Computed values

Task: estimate the r²SCAN result for CaHfIr2 (#123).
Answer: surface energy of the most stable facet and termination 0.56 J/m^2 and work function Φ for the most stable facet and termination 3.38 eV

Q: What does r²SCAN+rVV10 give for Ho(TeO3)Cl (Pnma)?
A: The bulk elastic modulus is 51 GPa.

Task: estimate the a hydrogen-like model (on r²SCAN+rVV10's band mass) result for interstitial Al in In4AsP3 (P-43m) (remark: a hydrogen-like estimate).
Answer: position of the defect's donor level below E_CBM 0.01 eV

Q: What does r²SCAN+rVV10 give for Yb2Au3Sn2 (#166)?
A: The modulus of rigidity is 30 GPa and the Young modulus is 80 GPa.

Task: estimate the r²SCAN+rVV10 result for the RbSn3Te4 (110) surface (#65).
Answer: work function 2.82 eV

Q: What does HSE06 give for cubic pyrochlore calcium pyrotantalate?
A: The theoretical VBM–CBM gap is 3.80 eV.

Q: What does r²SCAN give for AlPO4 (I-4)?
A: The theoretical VBM–CBM gap is 6.49 eV.
When AlPO4 (phase not stated) is measured, the optical gap is 8.1 eV.

Q: What does r²SCAN give for KLaO2 (#166)?
A: The bulk elastic modulus is 71 GPa.

Q: What does r²SCAN give for Ca3YIn4 (#123)?
A: The E_form is -0.59 eV atom⁻¹.

Q: What does HSE06 give for potassium silver carbonate (KAgCO3) (#73)?
A: The theoretical smallest direct band-gap energy Eg,dir is 3.84 eV and the theoretical Eg^SOC is 3.80 eV.

Q: What does r²SCAN give for ThHfZr2C4 (#160)?
A: The E_form is -0.77 eV atom⁻¹.

Q: What does r²SCAN give for the Ta4V9 (10-11) surface (#166)?
A: The work function is 4.01 eV.

Q: What does r²SCAN give for a neutral vacant O site in HfTi2O6 (#60) (μ_O at the O-rich limit)?
A: The formation energy is 5.77 eV.

Task: estimate the r²SCAN result for the (110) surface of TiPd2Al3 (P4/mmm).
Answer: work function 4.62 eV

Task: estimate the r²SCAN, against HSE06's band edges result for the H interstitial in Li2BaSe2 (#139).
Answer: position of the defect's donor level below E_CBM 1.00 eV, energy separation between the deepest defect level and the nearest band edge 1.00 eV, acceptor level above the VBM 1.59 eV and formation energy of H_i⁺ at the VBM 0.45 eV

Task: estimate the r²SCAN+rVV10 result for strontium aluminate (SrAl2O4) (#4).
Answer: bulk elastic modulus 88 GPa